Calculated properties

HSE06 hybrid DFT gives ordered Sc0.5Ga0.5N in Pmc21 an a-axis lattice thermal conductivity at 300 K (BTE, HSE06) of 50.46 W m-1 K-1, a HSE06-BTE κl ∥ b at 300 K of 37.05 W m-1 K-1, a c-axis lattice thermal conductivity at 300 K from the Boltzmann transport equation with HSE06 of 49.89 W m-1 K-1, a phonon mean free path at which the normalized cumulative κL reaches 0.5 (BTE with HSE06, T = 300 K) of 109.8 nm, a direction-averaged LTC in the isotopically pure limit at 300 K (phonon BTE at the HSE06 level) of 46.81 W m-1 K-1 and a 4ph share of the total scattering rate of heat-carrying phonons at 300 K (HSE06 phonon BTE) of 3.1 %.

phonons alone in PBEsol, at 300 K predicts that AlNb2C MAX phase has an electron λ_mfp(300 K) of 8.8 nm.

r2SCAN+rVV10 gives ZnRbI3 in Cmc21 a formation enthalpy of -1.1 eV atom⁻¹.

r2SCAN meta-GGA gives VTa3O8 in Cm a volume per atom of 13 Å3/atom.

r2SCAN meta-GGA predicts that BeCd4Te5 in I-4 has a κL along the highest-κ direction at 300 K (r2SCAN, BTE) of 4.05 W m-1 K-1 and a relative increase in r²SCAN κ_lat at T = 300 K on removing phonon-isotope scattering of 1.2 %.

r2SCAN meta-GGA gives chalcopyrite CdSiAs2 in I-42d a calculated density of 5.04 g/cc, an energy relative to competing phases of -48 meV/atom and a cohesion energy of 3.07 eV atom⁻¹. As measured, it has a density of 5.12 g/cm³ (chalcopyrite, 298 K, X-ray).

r2SCAN+rVV10 gives BiAs in R3m an αV/3 at 300 K (r2SCAN, full QHA) of 11.5 ppm/K and a fraction of the positive contribution to thermal expansion canceled by modes with negative Grüneisen parameters at 300 K (r2SCAN) of 2 %.

a photodiode's simulation (drift-diffusion, with HSE06's gap and AMSET on r2SCAN's bands) gives InTeCl in P21/c a η × f_3dB of 0.00 GHz and a quantum efficiency at a wavelength of 670 nm of 0.00 %.

r2SCAN+rVV10 gives Bi2SnO5 in Pnma a calculated density of 8.57 g/cc, an energy relative to competing phases of 90 meV/atom and a cohesion energy of 4.36 eV atom⁻¹.

HSE06+D3 gives RuSmH4 in Cmcm a volume per atom of 9 Å3/atom.

r2SCAN meta-GGA predicts that orthorhombic TiLaO3 in Pnma has a hyperbolic bandwidth of 0.00 eV, a CIE 1976 a,b chroma of 13, a lightness index L* of 45, a CIELAB a* of 1, a b* component in CIE L*a*b* color space of 13 and a fraction of incident solar radiation absorbed by a flat surface of 75 %.

HSE06 hybrid DFT predicts that SnCaI4 in P2/m has a magnetic moment of 0.0 Bohr magnetons per atom.

r2SCAN meta-GGA predicts that the (110) facet of Ga2Cd3Ge3O12 in Ia-3d has a VBM depth below vacuum of 6.8 eV.

r2SCAN meta-GGA gives Au5Rb in P6/mmm a bulk elastic modulus of 86 GPa.

r2SCAN+rVV10 gives AgIn3Sb2Te2 in P-4m2 (remark: without scattering by electrons) a lattice thermal conductivity κa at 300 K from r2SCAN BTE calculations of 3.12 W m-1 K-1, a b-axis κl at T = 300 K obtained by solving the BTE with the r²SCAN functional of 3.12 W m-1 K-1, a κph ∥ c (300 K, BTE, r2SCAN) of 1.94 W m-1 K-1, a mean κ_lat at 300 K with no phonon–isotope scattering (r2SCAN phonon BTE) of 2.73 W m-1 K-1 and a κL along the highest-κ direction at 300 K (r2SCAN, BTE) of 3.12 W m-1 K-1.

HSE06, with r2SCAN's spin-orbit correction predicts that NbSeSCl2 in C2/m (wavelength: 355, thickness: 2000, diameter: 80, bias: 5, gap: HSE06, bands: semilocal) has a computed photodiode band gap of 2.00 eV.